DFT results

We ran MACE-MPA-0 (machine-learned potential) on a neutral O monovacancy (V_O) (4-fold site) in tetragonal SrTiO3 (I4/mcm) (40 atoms per supercell, pure elements as reference) and found that its defect formation enthalpy ΔH_f is 4.78 eV.